Simulation summary

Calculations on monoclinic MnFe2PdNi2 (Cm) ((001)-plane biaxial strain: +2.4%, cell clamped out of plane) with PBEsol (remark: doubtful) yield an elastic strain energy of 16.29 meV/atom.
Calculations on trigonal zinc silicon nitride (P3m1) (+2% strain applied along the [0001] axis) with PET-MAD-S 1.6 (machine-learned potential) yield an elastic strain energy of 4.829 meV/atom and a uniaxial normal stress (compression negative) of 7.235 GPa.